Crystal  Case  Method  Minimum Mo(ads)-Mo(surf) bond distance [angstrom]  Shortest C–Mo bond length between adsorbate and surface [angstrom]  Shortest O–Mo bond length between adsorbate and surface [angstrom]  Maximum C-C bond length within the adsorbate [angstrom]  d_max(Mo-O) within the adsorbate [angstrom]  d_max(C-O) within the adsorbate [angstrom]
MoO2(acac)2 adsorbed on Mo(110) precovered with 9.1 H per nm²  1.75 nm² cell, acac: acetylacetonate  rev-vdW-DF2  2.76  2.35  2.02  1.53  2.22  1.40